r2SCAN+rVV10 run on Na2NiTeO6 (space group R-3) finished: ΔE_f = -1.46 eV per atom
DFT-r2SCAN run on TlBO2 (space group P-1) finished: area-weighted mean surface energy from the Wulff construction = 0.13 J m⁻², percentage of total facet area from the dominant form in the equilibrium morphology = 35 %, particle flatness (Wulff model) = 1.46, elongation ratio of the Wulff shape = 1.31, sphericity of the equilibrium crystal shape = 0.82, E_form (5 nm NP) = -1.917 eV per atom
r2SCAN+rVV10 run on W2ZnLa5SrO13Cl5 (space group P-1, triclinic) finished: net magnetic moment μ = 0.00 Bohr magnetons per atom
DFT-r2SCAN run on Sc2ZrRe3Os2 (space group R-3m), (13-41) surface finished: surface formation energy = 2.72 J m⁻²
the study of doping limits (r2SCAN+rVV10, against HSE06's band edges) run on Al3InZn2Se8 (space group P1, triclinic) finished: E_C − E_F at the n-type doping limit = 0.82 eV, lowest Fermi level attainable by p-type doping, referenced to the VBM = 0.78 eV, min(n-type doping limit below CBM, p-type doping limit above VBM) = 0.78 eV
r2SCAN+rVV10 run on TlNa3F6 (space group P21/c, monoclinic) finished: electron density-of-states effective mass = 0.78 m_0, hole density-of-states effective mass = 30.14 m_0, minimum CB to CB+1 separation ΔE_min around the CBM = 0.92 eV, electron effective mass in the lightest direction = 0.79 m_0, maximum directional electron effective mass = 0.82 m_0, energy separation between the CBM and the opposite-spin conduction band edge = 0.00 eV
r2SCAN+rVV10 run on CsSr4N8 (space group Fmmm) finished: density = 4.05 g/cc, E_compound − E_competing phases = 50 meV per atom, cohesion energy = 4.23 eV per atom, DOS at E_F = 0.16 per eV per atom
DFT-HSE06 run on Al17P18H3 (space group R3m, rhombohedral) finished: calculated energy gap = 2.66 eV
DFT-r2SCAN run on Pb2Zr4C3 (space group R-3m, rhombohedral) finished: net magnetic moment μ = 0.00 Bohr magnetons per atom
r2SCAN+rVV10 run on ScZr5ZnSb (space group C2) finished: net magnetic moment μ = 0.00 Bohr magnetons per atom
r2SCAN+rVV10 run on Ag3SbSe2S2 (space group C2, monoclinic) finished: ΔE_f = -0.14 eV per atom
DFT-r2SCAN run on ScZn4Mg11S16(103) (space group I4/mmm, tetragonal) finished: surface formation energy = 0.65 J m⁻²
r2SCAN+rVV10 run on half-Heusler NiScSb finished: net magnetic moment μ = 0.00 Bohr magnetons per atom
DFT-r2SCAN run on Zn3Li4S5 (space group R3m, rhombohedral) finished: volume = 17.0 Å³ per atom
r2SCAN, from the Fermi surface run on AlCo3Ta2 (space group P63/mmc, hexagonal) finished: average Drude plasma frequency = 2.84 eV
DFT-r2SCAN run on LiC2 (space group P6/mmm, hexagonal) finished: calculated energy gap = 0.00 eV
DFT-r2SCAN run on Bi8Zr12CsN8 (space group R-3m, rhombohedral) finished: density = 7.66 g/cc, E_compound − E_competing phases = 64 meV per atom, cohesion energy = 5.52 eV per atom, DOS at E_F = 0.34 per eV per atom
DFT-HSE06 run on Li2NaSb (space group Fm-3m, cubic) finished: calculated E_g^dir = 2.49 eV, calculated band gap including spin-orbit coupling = 1.02 eV
DFT-r2SCAN run on InPdAc (space group Pnma, orthorhombic) finished: ΔE_f = -0.83 eV per atom
DFT-r2SCAN run on FeMnSb (space group P4/nmm, tetragonal) finished: K_0 = 80 GPa
DFT-HSE06 run on MoNdN3 (space group R3c, rhombohedral) (remark: 4f levels left out) finished: calculated energy gap = 2.00 eV
r2SCAN+rVV10 run on SnSeS (space group Pnma, orthorhombic), Ag_i center finished: volume occupied by a single inserted Ag atom = 20.4 Å3, change in total magnetization of the cell upon insertion of one Ag atom = 0.00 μ_B
DFT-r2SCAN run on Cu2Ni3(001) (space group I4/mmm, tetragonal) (remark: on (001), next to Cu) finished: activation barrier E_a for H2O(ads) dissociation calculated with the r2SCAN functional = 0.95 eV, r2SCAN H2O(g) dissociative chemisorption barrier = 0.65 eV, energy of dissociatively adsorbed H2O with adjacent fragments, using the r²SCAN functional = -0.22 eV, energy of the H2O dissociation transition state with the r2SCAN functional = 0.65 eV
r2SCAN+U run on Ni(HCO2)2·2H2O (space group P21/c, monoclinic) finished: net magnetic moment μ = 0.00 Bohr magnetons per atom
DFT-r2SCAN run on C15 CaAl2 (space group Fd-3m) finished: average formation energy E_f for a vacancy set = 1.29 eV
r2SCAN+U run on V15TlF48 (space group P-1, triclinic) finished: K_0 = 31 GPa
the study of a defect (r2SCAN+rVV10, along one configuration coordinate) run on SnRhCl5 (space group P21/c, monoclinic), In_Sn center (remark: relaxed again to a c axis 14% shorter than its try's) finished: Huang–Rhys parameter S of the defect center = 314.0
DFT-r2SCAN run on W5TaNa2N8 (space group Pmmn, orthorhombic) finished: density = 12.40 g/cc, E_compound − E_competing phases = -15 meV per atom, cohesion energy = 6.22 eV per atom, DOS at E_F = 0.07 per eV per atom
DFT-r2SCAN run on Pt6Mg2B (space group Fm-3m, cubic) finished: shear modulus = 64 GPa, elastic modulus (E) = 173 GPa
r2SCAN+rVV10 run on Al7ZnMgLi3Sb4Te8 (space group P1, triclinic) finished: shear modulus = 18 GPa, elastic modulus (E) = 47 GPa
DFT-r2SCAN run on TiSi2 (space group I41/amd), (106) surface finished: surface formation energy = 1.74 J m⁻²
DFT-r2SCAN run on Sn2Re2Nb3 (space group I4/mmm, tetragonal) finished: density = 11.60 g/cc, cohesion energy = 5.91 eV per atom, DOS at E_F = 0.339 per eV per atom